Calculated properties

* Na2C2O4 (P21/c): DD-RSH-CAM calculated DD-RSH-CAM minimum direct gap minus fundamental gap 0.03 eV
* LaSbO4 (P2_1/c, #14): DD-RSH-CAM with spin-orbit coupling calculated DD-RSH-CAM minimum direct gap minus fundamental gap 0.02 eV
* rhombohedral AlF3: DD-RSH-CAM calculated DD-RSH-CAM minimum direct gap minus fundamental gap 0.00 eV
* barium bismuth oxide (Ba2Bi2O5) (P2_1/c, #14): DD-RSH-CAM with spin-orbit coupling calculated DD-RSH-CAM minimum direct gap minus fundamental gap 0.10 eV
* silver cadmium aluminum telluride (AgCd2AlTe4) (I-42m, #121): DD-RSH-CAM with spin-orbit coupling calculated DD-RSH-CAM minimum direct gap minus fundamental gap 0.00 eV
* YAlTe3 (Ama2): DD-RSH-CAM with spin-orbit coupling calculated DD-RSH-CAM minimum direct gap minus fundamental gap 0.02 eV
* CsAsTeO6 (P312, #149): DD-RSH-CAM with spin-orbit coupling calculated DD-RSH-CAM minimum direct gap minus fundamental gap 0.30 eV
* tetragonal perovskite HfSrO3: DD-RSH-CAM with spin-orbit coupling calculated DD-RSH-CAM minimum direct gap minus fundamental gap 0.06 eV
* LaGeSbO6 (P312): DD-RSH-CAM with spin-orbit coupling calculated DD-RSH-CAM minimum direct gap minus fundamental gap 0.14 eV
* lithium zinc gallium sulfide (LiZn3GaS5) (P1, #1): DD-RSH-CAM with spin-orbit coupling calculated DD-RSH-CAM minimum direct gap minus fundamental gap 0.00 eV
* Al5Tm3O12 garnet: DD-RSH-CAM (remark: 4f levels left out) calculated DD-RSH-CAM minimum direct gap minus fundamental gap 0.00 eV
* AgZn2AlSe4 (I-42m): DD-RSH-CAM with spin-orbit coupling calculated DD-RSH-CAM minimum direct gap minus fundamental gap 0.00 eV
* bismuth scandium sulfide (BiScS3) (R3c, #161): DD-RSH-CAM with spin-orbit coupling calculated DD-RSH-CAM minimum direct gap minus fundamental gap 0.03 eV
* BiZn2O6As (Pnma, #62): DD-RSH-CAM with spin-orbit coupling calculated DD-RSH-CAM minimum direct gap minus fundamental gap 0.04 eV
* Na5AsS4Br2 (Amm2, #38): DD-RSH-CAM with spin-orbit coupling calculated DD-RSH-CAM minimum direct gap minus fundamental gap 0.03 eV
* ordered In0.5Ga1.5O3 (Cm, #8): DD-RSH-CAM with spin-orbit coupling calculated DD-RSH-CAM minimum direct gap minus fundamental gap 0.31 eV
* potassium indium telluride (K2In2Te3) (C2/m, #12): DD-RSH-CAM with spin-orbit coupling calculated DD-RSH-CAM minimum direct gap minus fundamental gap 0.00 eV
* lutetium zirconium oxide (Lu2ZrO5) (Cmcm, #63): DD-RSH-CAM with spin-orbit coupling calculated DD-RSH-CAM minimum direct gap minus fundamental gap 0.13 eV
* Pb2TeO5 (C2/c, #15): DD-RSH-CAM with spin-orbit coupling calculated DD-RSH-CAM minimum direct gap minus fundamental gap 0.31 eV
* calcium vanadium oxide (Ca3V2O8) (C2/m, #12): DD-RSH-CAM calculated DD-RSH-CAM minimum direct gap minus fundamental gap 0.17 eV
* AgHg2AlS4 (I-42m): DD-RSH-CAM with spin-orbit coupling calculated DD-RSH-CAM minimum direct gap minus fundamental gap 0.03 eV
* magnesium cadmium oxide (Mg2CdO3) (P-3m1, #164): DD-RSH-CAM with spin-orbit coupling calculated DD-RSH-CAM minimum direct gap minus fundamental gap 0.19 eV
* magnesium cadmium sulfide (MgCd2S3) (Cmc2_1, #36): DD-RSH-CAM with spin-orbit coupling calculated DD-RSH-CAM minimum direct gap minus fundamental gap 0.00 eV
* wurtzite-stannite CdLi2GeS4: DD-RSH-CAM with spin-orbit coupling calculated DD-RSH-CAM minimum direct gap minus fundamental gap 0.00 eV
* Sm2C3N6 (C2/m, #12): DD-RSH-CAM (remark: 4f levels left out) calculated DD-RSH-CAM minimum direct gap minus fundamental gap 0.16 eV
* Lu2C3N6 (R-3c, #167): DD-RSH-CAM with spin-orbit coupling calculated DD-RSH-CAM minimum direct gap minus fundamental gap 0.11 eV
* ordered CuBSe1.5S0.5 (C2, #5): DD-RSH-CAM with spin-orbit coupling calculated DD-RSH-CAM minimum direct gap minus fundamental gap 0.00 eV
* β-Ga2Se3 (Cc, #9): DD-RSH-CAM with spin-orbit coupling calculated DD-RSH-CAM minimum direct gap minus fundamental gap 0.00 eV
* mercury tin sulfide (Hg2SnS4) (I-42m, #121): DD-RSH-CAM with spin-orbit coupling calculated DD-RSH-CAM minimum direct gap minus fundamental gap 0.00 eV
* La2B4O9 (P-1, #2): DD-RSH-CAM with spin-orbit coupling calculated DD-RSH-CAM minimum direct gap minus fundamental gap 0.04 eV
* ZnBe3Te4 (I-42m): DD-RSH-CAM with spin-orbit coupling calculated DD-RSH-CAM minimum direct gap minus fundamental gap 0.00 eV
* tetragonal zircon BiVO4 (I41/amd): DD-RSH-CAM with spin-orbit coupling calculated DD-RSH-CAM minimum direct gap minus fundamental gap 0.00 eV